Calculated properties

Calculations on LiSrN (space group P-6m2) with r2SCAN+rVV10 yield a magnetic moment of 0.00 μB per atom. With PBEsol, we obtain for tetragonal KCu₂Se₂ (potassium copper selenide) (space group I4/mmm, No. 139) a magnetic moment of 0.00 μB per atom. With r2SCAN, we obtain for trigonal LiZrTe₂ (lithium zirconium telluride) (space group P-3m1, No. 164) a magnetic moment of 0.00 μB per atom. Calculations on monoclinic PbSn₂As₃ (lead tin arsenide) (space group C2/m, No. 12) with r2SCAN+rVV10 yield a magnetic moment of 0.00 μB per atom. Calculations on rhombohedral AuSn₂Sb₇ (gold tin antimonide) (space group R3m, No. 160) with PBEsol yield a magnetic moment of 0.00 μB per atom. With r2SCAN, we obtain for CaTa2O6 (space group P-3) a magnetic moment of 0.00 μB per atom. With r2SCAN, we obtain for monoclinic AgTe₂ (silver telluride) (space group C2, No. 5) a magnetic moment of 0.00 μB per atom. With r2SCAN, we obtain for RbSbS2 (space group P-1) a magnetic moment of 0.00 μB per atom. Calculations on rhombohedral CdSb₂Br₂ (space group R-3m, No. 166) with r2SCAN+rVV10 yield a magnetic moment of 0.00 μB per atom. With r2SCAN, we obtain for tetragonal CaMgZr₂N₄ (calcium magnesium zirconium nitride) (space group I-4m2, No. 119) a magnetic moment of 0.00 μB per atom. Calculations on LaBeSi (space group P63/mmc) with r2SCAN yield a magnetic moment of 0.19 μB per atom. Calculations on orthorhombic CuTe (copper telluride) (space group Cmcm, No. 63) with r2SCAN yield a magnetic moment of 0.00 μB per atom. Calculations on rhombohedral Tl₃TmU₃O₁₂ (thallium thulium uranium oxide) (space group R-3m, No. 166) with r2SCAN (remark: 4f moments left out) yield a magnetic moment of 0.00 μB per atom. With HSE06+D3, we obtain for PSI (space group P21/c) a magnetic moment of 0.00 μB per atom. With r2SCAN+rVV10, we obtain for tetragonal BaAu₂S₈O₂₈ (space group I422, No. 97) a magnetic moment of 0.00 μB per atom. With r2SCAN, we obtain for orthorhombic CaGeO₂(OH)₂ (space group Fdd2, No. 43) a magnetic moment of 0.00 μB per atom. With r2SCAN+rVV10, we obtain for tetragonal LiInI (lithium indium iodide) (space group P4/nmm, No. 129) a magnetic moment of 0.00 μB per atom. Calculations on rhombohedral AgI₂Br₂ (space group R-3m, No. 166) with vdW-DF3-opt2 yield a magnetic moment of 0.00 μB per atom. Calculations on RbF3 (space group I4/mcm) with r2SCAN+rVV10 yield a magnetic moment of 0.00 μB per atom. With r2SCAN, we obtain for hexagonal Li-Mg-Rh-Zn compound LiMgRh₃Zn (space group P-6, No. 174) a magnetic moment of 0.00 μB per atom. Calculations on Lu2PdZn (space group Fm-3m) with r2SCAN yield a magnetic moment of 0.00 μB per atom. With r2SCAN+D4, we obtain for rhombohedral LuBi₂ScO₆ (lutetium bismuth scandium oxide) (space group R3, No. 146) a magnetic moment of 0.00 μB per atom. With r2SCAN+rVV10, we obtain for SbAs (space group R3m) a magnetic moment of 0.00 μB per atom. Calculations on tetragonal BaFeCoAs₂ (barium iron cobalt arsenide) (space group I-4m2, No. 119) with r2SCAN yield a magnetic moment of 0.00 μB per atom. With r2SCAN, we obtain for tetragonal Cd₃Se (cadmium selenide) (space group P4/mmm, No. 123) a magnetic moment of 0.00 μB per atom. Calculations on InGa3Se6 (space group P31) with r2SCAN yield a magnetic moment of 0.00 μB per atom. With r2SCAN, we obtain for monoclinic YBiWO₆ (yttrium bismuth tungsten oxide) (space group C2, No. 5) a magnetic moment of 0.00 μB per atom. With PBEsol, we obtain for trigonal NaSrAu₂P₂ (sodium strontium gold phosphide) (space group P-3m1, No. 164) a magnetic moment of 0.00 μB per atom. Calculations on TlBi3O4I2 (space group Amm2) with r2SCAN yield a magnetic moment of 0.00 μB per atom. Calculations on orthorhombic Ti₃N₂H (space group Immm, No. 71) with r2SCAN yield a magnetic moment of 0.00 μB per atom. Calculations on GaAlSe3 (space group Cmc21) with HSE06+D3 yield a magnetic moment of 0.00 μB per atom. Calculations on orthorhombic Cs₂WO₄ (cesium tungsten oxide) (space group Pnma, No. 62) with r2SCAN yield a magnetic moment of 0.00 μB per atom.